Task: estimate the r2SCAN+rVV10 result for gadolinium–titanium co-doped tetragonal HfO₂ (P42/nmc), on 12.5% and 6.25% of cation sites respectively, with 3.12% of O sites vacant as compensation (fully relaxed, single Hf₂₆Gd₄Ti₂O₆₂ SQS) (remark: the tetragonal cell is distorted, and is tetragonal only on average; nearer to cubic than to tetragonal).
Answer: Q_Bader(Gd), mean 2.23 e, Q_Bader(Hf), mean 2.73 e, Q_Bader(Ti), mean 2.33 e and Q_Bader(O), mean -1.36 e

Q: What does r2SCAN+rVV10 give for monoclinic (P21/c) Hf0.5Zr0.5O2 with Gd on 6.25% of the cation sites and F on 3.12% of the anion sites (stress-free, one quasi-random Hf15Zr15Gd2O62F2 cell)?
A: The Q_Bader(Gd), mean is 2.21 e, the Q_Bader(Hf), mean is 2.72 e, the Q_Bader(Zr), mean is 2.69 e, the Q_Bader(O), mean is -1.35 e and the Q_Bader(F), mean is -0.81 e.

Q: What does r2SCAN+rVV10 give for the antipolar Pbca phase of ZrO₂ with 12.5% of the cations replaced by Gd, another 6.25% by Ce and 3.12% of the O atoms removed for charge compensation (fully relaxed, single Zr₂₆Gd₄Ce₂O₆₂ SQS) (remark: the antipolar phase is strongly distorted)?
A: The Q_Bader(Gd), mean is 2.21 e, the Q_Bader(Zr), mean is 2.68 e, the Q_Bader(Ce), mean is 2.41 e and the Q_Bader(O), mean is -1.35 e.

Task: estimate the r2SCAN+rVV10 result for gadolinium-doped Hf₀.₅Zr₀.₅O₂, antipolar orthorhombic phase (Pbca), 6.25% of cation sites doped, 1.56% of oxygen sites vacant as compensation (polar-phase (111) in-plane lattice, ε_∥ = -3%, this phase in its lowest-energy epitaxial orientation, single quasirandom Hf₁₅Zr₁₅Gd₂O₆₃ supercell).
Answer: Q_Bader(Gd), mean 2.18 e, Q_Bader(Hf), mean 2.72 e, Q_Bader(Zr), mean 2.68 e and Q_Bader(O), mean -1.35 e